DFT results

Compound, Space group, Case, Functional, Electron affinity (EA) [eV]
TiMoVO6 (titanium molybdenum vanadium oxide), "P42nm, No. 102", "(100) surface plane, 9.4 Å thick layer", DFT-PBEsol, 5.38